Computed values

| formula | case | theory | calculated smallest direct gap [eV] | binding energy of the two layers [J/m²] |
|---|---|---|---|---|
| Ca2In2S5 | 2D form, two layers, turned 180°, S over S | HSE06+D3 | 1.859 | 0.121 |